Calculated properties

K8Sb2Po (Immm); HSE; calculated direct band gap 1.03 eV; calculated band gap with SOC 0.89 eV; calculated SOC-corrected minimum direct gap 0.93 eV
tetragonal Y2Ni3IrGa4 (P-4m2); r²SCAN; shear elastic modulus 41.9 GPa; Young's modulus 114 GPa; Poisson ratio (ν) 0.36; crystallographic density D_x 8.37 g/cm3; bulk modulus (K) 131 GPa; Ranganathan–Ostoja-Starzewski anisotropy index 0.45
Pd2HfSb (P63/mmc); r²SCAN; palladium 4d occupation number per atom 9.3; occupied Pd 4d band centre relative to E_F -3.80 eV; hafnium 5d occupation number per atom 2.8; occupied Hf 5d band centre relative to E_F -2.65 eV; antimony 5s occupation number per atom 1.5; occupied Sb 5s band centre relative to E_F -10.47 eV
monoclinic SiAsS3 (C2/m); r2SCAN+rVV10; pressure coefficient of the band gap dE_g/dP 60.6 meV/GPa; calculated band gap volume deformation potential -1.06 eV; calculated V(∂E_g^dir/∂V) -0.94 eV; bulk modulus (K) 17.5 GPa
tetragonal BaAg2U2S7 (I4/mmm); r2SCAN+rVV10; electric field gradient V_zz at Ag 4.45 ×10²¹ V/m²; asymmetry parameter of the electric field gradient at Ag 0.00; electric field gradient V_zz at Ba -1.59 ×10²¹ V/m²; asymmetry parameter of the electric field gradient at Ba 0.00; modulus of the barium nuclear quadrupole coupling e²Qq/h 9.09 MHz; highest zero-field quadrupole resonance frequency of the Ba nuclei 4.54 MHz
tetragonal Nb4NiB (P4/mcc); r²SCAN; nearest-neighbour B–B distance 2.45 Å; nearest-neighbour Ni–Ni distance 2.45 Å; d_NN(Nb–B) 2.46 Å
triclinic TiVO4 (P1); r2SCAN+U; heat of formation -2.85 eV per atom
tetragonal Hf2TiCu (P4/mmm); r²SCAN; bulk modulus 121 GPa
monoclinic Na2RuBr6 (P21/c); r2SCAN+rVV10 shifted to the HSE06 gap; refractive index at 589 nm in a direction 17° from the a axis 2.02; index of refraction at 589 nm for light polarized 16° from the c-axis 2.42; index of refraction for b-polarized light (589 nm) 2.76
monoclinic La2Fe2Ge2N (C2/m); r²SCAN; germanium 4s occupation number per atom 1.4; occupied Ge 4s band centre relative to E_F -8.71 eV; germanium 4p occupation number per atom 3.1; occupied Ge 4p band centre relative to E_F -2.50 eV; nitrogen 2p occupation number per atom 4.1; occupied N 2p band centre relative to E_F -4.41 eV
orthorhombic Sc3Ga3Al2 (Cmcm); r²SCAN; interband imaginary permittivity ε″ at 3 eV 14; interband imaginary permittivity ε″ at 5 eV 12
monoclinic Li3GeF7 (Cm); r²SCAN; average Bader volume of Li 3.3 Å^3; average Bader volume of Ge 5.4 Å^3; average Bader volume of F 15.9 Å^3